Computed values

CCSD(T)//PBE0-D3(BJ) run on the gas-phase reaction BiH2(OEt) → BiH2(OH) + C2H4 (remark: not checked against measurements) finished: single-step barrier height in enthalpy at 298 K = 248.4 kJ/mol
PBE0-D3(BJ) run on gas-phase reaction P(OiPr)3 + H2O → P(OH)(OiPr)2 + iPrOH (remark: not checked against measurements; the barrier from the reactants' complex may be much higher) finished: single-step enthalpy barrier at 298 K from separated reactants = 155.8 kJ/mol, Eyring activation entropy of one step at 298 K and 1 bar, with separated reactants as reference = -166 J/(mol K)